r2SCAN-L run on Hf₂ZrTiS₈ in P3m1, neutral S vacancy (V_S) (site 8 of 8), 36-atom cell, from the pure elements (remark: doubtful: it includes the strain energy of another functional's geometry) finished: formation energy = 4.23 eV
N12 run on Zn₆S₅Se in C222, neutral Zn self-interstitial (Znᵢ), 24-atom cell, from the pure elements (remark: doubtful: it includes the strain energy of another functional's geometry) finished: formation energy = 3.31 eV